First-principles data

amorphous SiO₂ surface bearing 4.1 OH groups per nm², reaction O-H* + MoCl5 → O-MoCl4* + HCl at a full inhibitor layer of 1,2,4-triazole (bound by triazole + OH* → C2H2N3* + H2O; 3.4 per nm²), lateral cell area 1.45 nm², under 10 Pa of gas by transition-state theory on rev-vdW-DF2//r2SCAN+rVV10 (remark: not checked against measurements; one patch of a glass that a learned potential made; the slab has a lower form; with estimated vibrations) => log k (base 10, k in s⁻¹) for the surface reaction from the adsorbed state at 400 °C -11.7